{"compound": "rhombohedral AlBGa4N6", "space_group": "R3, #146", "system": "-1% uniaxial strain along [0001]", "method": "r²SCAN", "strain energy per atom [meV per atom]": 1.229, "uniaxial tensile stress (negative in compression) [GPa]": -3.860}